tetragonal Ti2PdFeZn2In2 (P-4m2) / LDA / atomic volume 15 Å^3/atom
Al5N2P3 (Imm2) / HSE / theoretical E_g (direct) 0.695 eV / hole eff. mass (directional harmonic avg.) 0.446 m_e